DFT results

compound & system & functional & remark & result \\
\hline
amorphous InGaZnO_x (In/Ga/Zn molar ratio 1/3/6) & Ga atom (neighbours O at 1.86, 1.86, 1.87 and 1.90 Å; nearest metal Zn at 2.76 Å; 1.98 Å from the defect) at an O vacancy (charge +2; the missing O was bonded to 2 Ga and 1 Zn; nearest metals Ga at 2.0 Å, Zn at 2.5 Å, Zn at 3.1 Å, Ga at 3.2 Å and Zn at 3.4 Å) & LAK ΔSCF on r2SCAN geometries & not checked against measurements; a learned potential made the glass; includes a lasting rearrangement of the glass; without the cell's charged background, about 0.2 eV higher per unit of positive charge & Ga 2p chemical shift in binding energy, referenced to the average of all Ga sites in the defect-free film 0.60 eV \\
interstitial O near the a-ZrO$_{2}$/a-Al$_{2}$O$_{3}$ interface & 2.6 Å into the amorphous Al2O3 from interface 2, bonded to 2 Al + 1 O at charge +2, bonded to 3 Al at charge -2 & TASK & one site in one model; the glass itself may hold the carrier; the same calculation in HSE06 missed its lab check & thermodynamic transition level ε(+2/0) relative to the valence band maximum of amorphous ZrO$_{2}$ 0.53 eV \\